Computed values

At the DFT-HSE06 level, Cd$_{Pd}$ (next to 2 Al, 7 Pd and 4 Sc) in Sc$_2$Pd$_5$Al (Pbam) (1 of 20 replaced) shows an average DOS within approximately ±0.4 eV of the Fermi level of 0.429 states/eV per atom.